Formula; System; Functional; Remark; Initial-state Zn 1s core-level binding energy shift relative to the Zn average in the defect-free film [eV]; Initial-state zinc 1s core-electron binding energy minus that of the same atom without the defect [eV]
non-crystalline Ga-Zn oxide of metal composition Ga:Zn = 1:5; "Zn atom (bonded to 4 O; 3.79 Å from the defect) at interstitial H (charge -1; as H on metal; nearest metals Zn at 1.7 Å, Ga at 1.8 Å, Zn at 2.2 Å, Zn at 3.0 Å and Zn at 3.1 Å)"; DFT-r2SCAN; "not checked against measurements; a learned potential made the glass; usually not the lowest form at this charge; without the cell's charged background, about 0.2 eV higher per unit of positive charge; with the core hole its sign may differ"; 0.13; -0.07